Computed values

AlW3O8 (P-1), neutral Al vacancy, Al-rich by r²SCAN+U => defect formation energy 5.57 eV